Calculated properties

crystal  space group  case  functional  result
tetragonal C$_{8}$H$_{4}$CuN$_{4}$NiS$_{4}$  P4$_{2}$/mmc, no. 131  absolute temperature 300 K  r2SCAN+rVV10  100 × κ$_{C}$/(κ$_{P}$ + κ$_{C}$) 18
orthorhombic SrLaPtAu  Amm2, no. 38  -  r2SCAN  principal EFG component V$_{zz}$ at the Pt site 15.5 ×10²¹ V/m²; (V$_{xx}$ − V$_{yy}$)/V$_{zz}$ at the Pt site 0.74; principal EFG component V$_{zz}$ at the Au site 13.8 ×10²¹ V/m²; (V$_{xx}$ − V$_{yy}$)/V$_{zz}$ at the Au site 0.48